Calculated properties

1. O5SbTa (Pm), (100) biaxial strain, ε = -0.8%: GGA-PBE m_h* (harmonic average over directions) 1.941 m0
2. CdO8W2Zn (P2), uniaxial strain ε = +2.4% along [100]: TPSS (remark: doubtful) m_h* (harmonic average over directions) 1.060 m0